{"compound": "Pb₂Si₂Ge₃C", "space_group": "Fmm2, #42", "method": "r²SCAN", "remark": "doubtful: it includes the strain energy of another functional's geometry", "mixing enthalpy with respect to P4̄m2 PbSiGe₂ and P4̄m2 PbSiC₂ [meV per atom]": 105.8}